First-principles data

Hf3ZrCN3 [Pmmm] by r²SCAN+SOC => calculated energy gap 0.00 eV
Sc2SnSiO7 [Cm] by DFT-HSE06 => calculated smallest direct gap 5.977 eV
Ta-Mo-Ir compound Ta2MoIr [P4/mmm] by DFT-PBEsol => single-crystal elastic constant C13 190.8 GPa, single-crystal elastic constant C33 437.6 GPa, single-crystal elastic constant C44 96.61 GPa, Voigt-Reuss-Hill Poisson ratio ν_VRH 0.344, longitudinal sound velocity v_l (polycrystalline) 4.850 km s⁻¹, shear sound speed (polycrystalline) 2.362 km s⁻¹
ScPt2Cd [I-4m2] by DFT-PBEsol => enthalpy of formation -0.83 eV/atom
Rb-In-Pb-Sn compound Rb2In2PbSn [P4mm], shear strain of +1.8% between the [001] and [110] directions by DFT-HSE06 => strain-induced change in total energy 0.253 meV/atom, shear component of the stress tensor 0.122 GPa
Hf-Co compound HfCo3 [Pm-3m], lattice fixed to that of HfIr3 by DFT-HSE06 (remark: doubtful) => softest optical mode frequency at q = 0 (negative if unstable) 112.5 cm^-1
InAlBSb3 [P3m1] by DFT (LDA) => average volume per atom 26.3 A^3/atom
Ge2SO3 [Cm] by rVV10 => G_VRH 28.85 GPa, E_VRH 73.80 GPa, largest normal-mode wavenumber at the simulation cell's Brillouin-zone center 570.5 cm^-1, energy of mixing ΔE_mix (reference states: GeS2 and GeO2, both in space group P63mc) 107.3 meV/atom, Voigt-Reuss-Hill Poisson ratio ν_VRH 0.279
Ba-Sr-Cu-Ag compound BaSrCuAg [F-43m] by DFT-PBEsol => enthalpy of formation -0.04 eV/atom
Rb2PdH6 [Fm-3m] by DFT (LDA) => G_VRH 7.84 GPa, E_VRH 20.64 GPa, single-crystal elastic constant C11 28.54 GPa, single-crystal elastic constant C12 13.90 GPa, single-crystal elastic constant C44 8.21 GPa
calcium zirconium manganese oxide (Ca2ZrMnO6) [Fm-3m] by DFT-PBEsol (remark: not the ground state) => softest optical mode frequency at q = 0 (negative if unstable) -206.8 cm^-1
MgHgC4N4S4 [I-4] by DFT-r2SCAN => enthalpy of formation -0.11 eV/atom